compound	symmetry	theory	average Bader volume per Sr atom [Å3]	average Bader volume per Sc atom [Å3]	average Bader volume per Ta atom [Å3]	average Bader volume per O atom [Å3]
Ta2ScSr3O9	P-3m1	r²SCAN	16.7	8.0	9.2	13.5